Formula, Space group, System, Theory, Remark, Result, experimental value
AgBa₂LiP₂, "P6̄m2, hexagonal", -, HSE06, -, theoretical maximum bandgap in the neighbourhood of the Fermi energy 1.134 eV; theoretical E_LUMO − E_HOMO 1.134 eV, -
KAuSe, Cmcm, "Zn substituting for Au, 1 in 8", PBEsol, -, theoretical maximum bandgap in the neighbourhood of the Fermi energy 1.425 eV; theoretical E_LUMO − E_HOMO 0.000 eV, -
AgNCO, P21/m, "Sb substituting for Ag, 1 in 8", HSE06+D3(BJ), -, theoretical maximum bandgap in the neighbourhood of the Fermi energy 1.391 eV; theoretical E_LUMO − E_HOMO 1.245 eV; net spin magnetisation per cell 2 μB; maximum local spin moment 0.504 μB, -
MgO₈Cl₂, "P2₁/c, monoclinic", "fluorine replacing oxygen (F_O) (site 4 of 4), 1 of 32 replaced", DD-PBE0, doubtful, theoretical maximum bandgap in the neighbourhood of the Fermi energy 5.327 eV, -
baddeleyite-type TaNO, -, -, HSE06, -, theoretical maximum bandgap in the neighbourhood of the Fermi energy 3.115 eV; theoretical E_LUMO − E_HOMO 3.115 eV, band gap 2.5 eV (approximate value)
Sb4STe5, Pm, "As substituting for Te (site 2 of 5), 1 in 20", HSE06+D3(BJ), -, theoretical maximum bandgap in the neighbourhood of the Fermi energy 0.551 eV; theoretical E_LUMO − E_HOMO 0.000 eV, -
Cd6SSe2Te3, P-4m2, "neutral Cd-on-Te antisite (site 1 of 2), 24-atom cell", N12-SX, "doubtful: the moment doesn't fit the electron count, so bands are partly filled on this k-mesh", theoretical maximum bandgap in the neighbourhood of the Fermi energy 0.405 eV; theoretical E_LUMO − E_HOMO 0.000 eV; net spin magnetisation per cell 1.001 μB; maximum local spin moment 0.071 μB, -
TiCaGeO₅, "C2/c, monoclinic", -, LDA, -, theoretical maximum bandgap in the neighbourhood of the Fermi energy 2.726 eV; theoretical E_LUMO − E_HOMO 2.726 eV, -